formula	case	functional	remark	C 1s XPS peak position on a binding-energy scale zeroed at the adsorbate-free surface's vacuum level and calibrated with one measured line [eV]
dried amorphous SiO2, with strained, exposed Si and 1.4 free OH per nm²	C atom (bonded to 2 H, C and Ru) of intact adsorbed (2,4-dimethylpentadienyl)(ethylcyclopentadienyl)ruthenium, coverage 0.69 per nm²	PBEsol ΔSCF on r2SCAN+rVV10 geometries	its lab check passed, but had no case like this; one small patch, and a learned potential made the glass; the surface is metastable, as it has a lower form	290.45